First-principles data

Pt2TlBi [P-6m2], (10-10) facet
functional: r²SCAN+rVV10
γ_surf: 0.97 J m⁻²

Sr2FeO4 [I4/mmm], (001) facet
functional: DFT (r2SCAN)
γ_surf: 0.65 J m⁻²